crystal  case  method  remark  result
amorphous HfO2 with 6.7 OH/nm²  reaction O-H* + Hf(MeCp)2Me2 → O-Hf(MeCp)Me2* + MeCpH (Hf(MeCp)2Me2 = dimethylbis(methylcyclopentadienyl)hafnium) at a full inhibitor layer of acetylacetone (enol) (bound by Hacac + OH* → C5H7O2* + H2O; 3.3 per nm²), less one molecule per cell,, surface cell area 1.19 nm², p = 10 Pa  transition-state theory on optB88-vdW//r²SCAN+rVV10  not checked against measurements; from a constrained structure, not a true saddle; one patch of a glass that a learned potential made; the final products' energy is unknown; with estimated vibrations  log10 of the net rate per site in s⁻¹ at 150 °C, for this reaction in the absence of competing ones -38.2; log10 of the net rate per site in s⁻¹ at 250 °C, for this reaction in the absence of competing ones -31.4; log10 of the net rate per site in s⁻¹ at 350 °C, for this reaction in the absence of competing ones -26.8
clean Cu(111) surface  reaction RuO4 → RuO4* (between the inhibitors) at a full inhibitor layer of butyltrihydroxysilane (bound by Si(nBu)(OH)3 → SiC4H11O3* + ½ H2; 5.4 per nm²), less one molecule per cell,, surface cell area 1.48 nm², p = 10 Pa  transition-state theory on optB88-vdW//r²SCAN+rVV10  not checked against measurements; from a constrained structure, not a true saddle; the inhibitors move aside, over an unknown barrier; the reference layer relaxed to a lower form; the top may be a constrained point on the way into the layer; with estimated vibrations  Arrhenius Ea of the reaction from the adsorbed state at 250 °C 0.78 eV; log10 of the surface reaction rate constant relative to the adsorbed state, k in s⁻¹, T = 250 °C 4.3; log10 of the rate constant of the reverse reaction in s⁻¹ at 250 °C 2.3; log10 of the reaction probability per surface collision at 250 °C -4.9
clean Ru(0001) surface  reaction C8H20NSi* → CH2* + C7H18NSi* at a full inhibitor layer of butyl(dimethylamino)dimethylsilane (bound by SiMe2(nBu)(NMe2) → SiC8H20N* + ½ H2; 1.9 per nm²), in-plane cell area 1.57 nm²  r²SCAN+rVV10  this method missed its lab check on layers' densities and losses  Ea 0.27 eV
clean W(110) surface  reaction MoCl5 → MoCl4* + Cl* at a full inhibitor layer of CF3C2H4SH (bound by CF3C2H4SH → C3H4SF3* + ½ H2; 6.1 per nm²), surface cell area 1.48 nm², p = 10 Pa  transition-state theory on rev-vdW-DF2//r²SCAN+rVV10  not checked against measurements; an inhibitor lifts off the surface, over an unknown barrier; from a constrained structure, not a true saddle; includes a rearrangement of the surface; the final products' energy is unknown; the inhibitors move aside, over an unknown barrier; the top may be a constrained point on the way into the layer; with estimated vibrations  log10 of the net rate per site in s⁻¹ at 250 °C, for this reaction in the absence of competing ones -36.1; log10 of the net rate per site in s⁻¹ at 400 °C, for this reaction in the absence of competing ones -28.4; log10 of the net rate per site in s⁻¹ at 550 °C, for this reaction in the absence of competing ones -23.4
clean TiN(100) surface  reaction Co(CO)3(NO) → O* + C3CoNO3*, surface cell area 1.16 nm², p = 10 Pa  transition-state theory on rev-vdW-DF2//r²SCAN+rVV10  this method missed its lab check on sticking probabilities; its electronic state is in doubt; other bonds change too; the adsorbed molecule has a nearly broken bond  log10 of the net rate per site in s⁻¹ at 150 °C, for this reaction in the absence of competing ones 4.3; log10 of the net rate per site in s⁻¹ at 250 °C, for this reaction in the absence of competing ones 4.2; log10 of the net rate per site in s⁻¹ at 350 °C, for this reaction in the absence of competing ones 4.2; log10 of the net rate per site in s⁻¹ at 450 °C, for this reaction in the absence of competing ones 2.7
amorphous SiO2 with 4.1 OH per nm²  reaction O-H* + CoCp(CO)2 → O-Co(CO)2* + CpH (CoCp(CO)2 = dicarbonyl(cyclopentadienyl)cobalt) at a full inhibitor layer of acetic acid (bound by AcOH + OH* → C2H3O2* + H2O; 3.4 per nm²), less one molecule per cell,, 1.45 nm² cell, gas at 10 Pa  transition-state theory on r²SCAN+rVV10  not checked against measurements; one patch of a glass that a learned potential made; the slab has a lower form; with estimated vibrations  log10 of the net rate per site in s⁻¹ at 150 °C, for this reaction in the absence of competing ones -18.1; log10 of the net rate per site in s⁻¹ at 250 °C, for this reaction in the absence of competing ones -14.8; log10 of the net rate per site in s⁻¹ at 350 °C, for this reaction in the absence of competing ones -12.4
amorphous Al2O3 with 7.2 OH/nm²  reaction O-H* + InMe3 → O-InMe2* + CH4 (InMe3 = trimethylindium) at a full inhibitor layer of aniline (bound by aniline + OH* → C6H6N* + H2O; 4.5 per nm²), less one molecule per cell,, in-plane cell area 1.11 nm²  r²SCAN+rVV10  not checked against measurements; one patch of a glass that a learned potential made; the slab has a lower form  ETS relative to the separated reactants 0.14 eV; surface reaction barrier starting from the adsorbed state 1.35 eV; transition-state energy difference between the inhibited and uninhibited surfaces (inhibited − uninhibited, each at its best site) 1.09 eV; reaction energy to the adsorbed products, relative to the separated reactants -1.36 eV; overall energy change of reaction from isolated reactants to isolated products -1.65 eV